We ran r2SCAN on TaIr2Zn (space group Pmmm) and found that its reflectance at 450 nm is 50 %, its reflectance at 550 nm is 51 %, its reflectance at 633 nm is 53 % and its reflectance at 650 nm is 53 %.

We ran r2SCAN on Zr2Rh2In (space group P4/mbm) and found that its reflectance at 450 nm is 50 %, its reflectance at 550 nm is 53 %, its reflectance at 633 nm is 51 % and its reflectance at 650 nm is 50 %.

When MgCoRu2C (space group P4/mmm) is calculated with r2SCAN, the reflectance at 450 nm is 53 %, the reflectance at 550 nm is 53 %, the reflectance at 633 nm is 51 % and the reflectance at 650 nm is 51 %.

We ran r2SCAN+rVV10 on CuIn2Se4 (space group C2/m) and found that its reflectance at 450 nm is 32 %, its reflectance at 550 nm is 28 %, its reflectance at 633 nm is 26 % and its reflectance at 650 nm is 26 %.

We ran r2SCAN on Y3Au7Al4 (space group C2/m) and found that its reflectance at 450 nm is 54 %, its reflectance at 550 nm is 58 %, its reflectance at 633 nm is 61 % and its reflectance at 650 nm is 61 %.

We ran r2SCAN on Ca3CuGa3Si2 (space group P-62m) and found that its reflectance at 450 nm is 57 %, its reflectance at 550 nm is 64 %, its reflectance at 633 nm is 60 % and its reflectance at 650 nm is 58 %.

When UCo2Ge2 (space group I4/mmm) is calculated with r2SCAN, the reflectance at 450 nm is 44 %, the reflectance at 550 nm is 45 %, the reflectance at 633 nm is 48 % and the reflectance at 650 nm is 48 %.

We ran r2SCAN on Sr2PtCu2 (space group Immm) and found that its reflectance at 450 nm is 43 %, its reflectance at 550 nm is 43 %, its reflectance at 633 nm is 47 % and its reflectance at 650 nm is 48 %.

We ran r2SCAN on V2Ni3Pt4 (space group C2/m) and found that its reflectance at 450 nm is 71 %, its reflectance at 550 nm is 74 %, its reflectance at 633 nm is 72 % and its reflectance at 650 nm is 70 %.

When Y5Au2Si2 (space group Cmce) is calculated with r2SCAN, the reflectance at 450 nm is 44 %, the reflectance at 550 nm is 45 %, the reflectance at 633 nm is 50 % and the reflectance at 650 nm is 50 %.

When YCu2Au4 (space group I4/mmm) is calculated with r2SCAN, the reflectance at 450 nm is 53 %, the reflectance at 550 nm is 60 %, the reflectance at 633 nm is 66 % and the reflectance at 650 nm is 68 %.

We ran r2SCAN on SrSi (space group Cmcm) and found that its reflectance at 450 nm is 41 %, its reflectance at 550 nm is 36 %, its reflectance at 633 nm is 34 % and its reflectance at 650 nm is 34 %.

When Ca3Cu7Ga2 (space group R-3m) is calculated with r2SCAN, the reflectance at 450 nm is 57 %, the reflectance at 550 nm is 69 %, the reflectance at 633 nm is 71 % and the reflectance at 650 nm is 72 %.

We ran r2SCAN on Zr5Ge2Bi2 (space group Cmce) and found that its reflectance at 450 nm is 41 %, its reflectance at 550 nm is 45 %, its reflectance at 633 nm is 45 % and its reflectance at 650 nm is 45 %.

When SrGa6 (space group P4/mmm) is calculated with r2SCAN, the reflectance at 450 nm is 61 %, the reflectance at 550 nm is 64 %, the reflectance at 633 nm is 64 % and the reflectance at 650 nm is 64 %.

When La2Pd3Ga2 (space group Cmcm) is calculated with r2SCAN, the reflectance at 450 nm is 47 %, the reflectance at 550 nm is 48 %, the reflectance at 633 nm is 52 % and the reflectance at 650 nm is 54 %.

When Hf2Pd3CuAl2 (space group P3m1) is calculated with r2SCAN, the reflectance at 450 nm is 43 %, the reflectance at 550 nm is 40 %, the reflectance at 633 nm is 36 % and the reflectance at 650 nm is 35 %.

We ran r2SCAN on TiTaNb2C4 (space group P2/m) and found that its reflectance at 450 nm is 33 %, its reflectance at 550 nm is 35 %, its reflectance at 633 nm is 42 % and its reflectance at 650 nm is 43 %.

When Mg3Ir5Si2 (space group P4/mbm) is calculated with r2SCAN, the reflectance at 450 nm is 44 %, the reflectance at 550 nm is 51 %, the reflectance at 633 nm is 55 % and the reflectance at 650 nm is 55 %.

We ran r2SCAN on ScHf2Ru4Al (space group R-3m) and found that its reflectance at 450 nm is 45 %, its reflectance at 550 nm is 45 %, its reflectance at 633 nm is 40 % and its reflectance at 650 nm is 40 %.

We ran r2SCAN on CaIrGa3Al (space group Pmma) and found that its reflectance at 450 nm is 59 %, its reflectance at 550 nm is 54 %, its reflectance at 633 nm is 54 % and its reflectance at 650 nm is 53 %.

We ran r2SCAN on MoCrCo (space group Imma) and found that its reflectance at 450 nm is 60 %, its reflectance at 550 nm is 62 %, its reflectance at 633 nm is 65 % and its reflectance at 650 nm is 65 %.

We ran r2SCAN on SrCu4Sb2 (space group R-3m) and found that its reflectance at 450 nm is 46 %, its reflectance at 550 nm is 48 %, its reflectance at 633 nm is 46 % and its reflectance at 650 nm is 46 %.

We ran r2SCAN on AuZn (space group P2/m) and found that its reflectance at 450 nm is 66 %, its reflectance at 550 nm is 66 %, its reflectance at 633 nm is 69 % and its reflectance at 650 nm is 73 %.